TiNiSi2 (P4/nmm), (101) surface, 9.8 Å film by vdW-DF3-opt1 (remark: doubtful: it includes the strain energy of another functional's geometry) → surface energy σ 2.24 J/m2
Sc5SbTe4 (I4/m), neutral Sc vacancy (next to 2 Sb and 4 Te), 30-atom cell by DFT-PBEsol → DOS near EF (about ±0.4 eV) 0.590 states/eV per atom
Y3Rh2Sn, (101) film, about 10 Å thick (on the ordered crystal's own axes), with Pt for the outermost Rh by BLYP → work function Φ 2.78 eV
Hg2ZnS3(100) slab (#36), 6.0 Å film by hybrid DFT (HSE06) → ionization potential (IP) 6.40 eV
L12 TaCo3 (#221), Mg_Ta, 1 in 8 by DFT-PBEsol → substitution energy 2.32 eV
La3Ni4Ga2 (C2/m), (010) surface, 4.2 Å film by hybrid DFT (HSE06) → work function Φ 2.77 eV
Cu3Au3Ag2In6Sn2 (#42) by SG4 → DOS near EF (about ±0.4 eV) 0.316 states/eV per atom
Ra2TeF2 (#139) by DFT-PBEsol → volume per atom 28.0 Å³ per atom
ilmenite CdSnO3 (#148), neutral Cd_Sn, 40-atom cell by DFT (r2SCAN) → average displacement of first-nearest-neighbor atoms away from the defect site 0.103 Å, maximum host-atom displacement Δr_max 0.131 Å
ordered In0.6Ga0.4P (#5), neutral Ga_P (site 3 of 3), 30-atom cell by DFT (r2SCAN) → average displacement of first-nearest-neighbor atoms away from the defect site 0.052 Å, maximum host-atom displacement Δr_max 0.117 Å
TiNiCu2, slab cut parallel to the (001) plane, about 10 Å thick ({001} on the underlying tetragonal axes), with Ag for the outermost Cu by TM → work function Φ 4.30 eV
FeSO4 (#31) by hybrid DFT (HSE06) (remark: not the ground state) → unit cell dimension a 6.018 Å, cell length b 4.783 Å, c 4.719 Å
Heusler HfNi2Al (Fm-3m) by hybrid DFT (HSE06) → DOS near EF (about ±0.2 eV) 0.526 states/eV per atom, Fermi velocity averaged over the Fermi surface 4.933 10⁵ m/s
Mg3Y3PtCu2 (#189) by DFT (r2SCAN) → volume per atom 21.4 Å³ per atom
La3RhIn3Si2 (#157), Al_In, 1 in 9 by hybrid DFT (HSE06) → DOS near EF (about ±0.4 eV) 0.286 states/eV per atom
TaCrN(10-10) slab (#157), 17.5 Å film by hybrid DFT (HSE06) (remark: doubtful: a missing or small moment may come from starting with too little spin, or none) → DOS near EF (about ±0.2 eV) 0.462 states/eV per atom
ordered PbS0.6Se0.2Te0.2(100) slab (#44), 6.4 Å film by DFT-PBEsol → surface energy σ 0.56 J/m2
ordered InGaS1.5Se1.5 (#8), neutral S_i, 30-atom cell, from the pure elements by PET-MAD-S 1.6+D3(BJ) (machine-learned potential) → formation enthalpy 1.28 eV
Ti4As3 (#220), neutral As_Ti, 28-atom cell by rMS-RPBEl → DOS near EF (about ±0.4 eV) 0.683 states/eV per atom
CaPd4Ga6 (#187) by PET-OMat-S (machine-learned potential) → compression modulus 94 GPa
ZrCoZnIn (F-43m), neutral Zn-on-Zr antisite, 32-atom cell, from the pure elements by DFT-PBEsol → formation enthalpy 2.04 eV
NaLa2TlTe4 (#10), neutral La_i, 32-atom cell, from the pure elements by PET-OMAD-S (machine-learned potential) → formation enthalpy -0.35 eV
Cs2SiH2F4 (#12) by DFT-PBEsol → compression modulus 20 GPa
Ca4Cu (#2), Ag_Cu, 1 in 6 by rev-vdW-DF2 → substitution energy -0.35 eV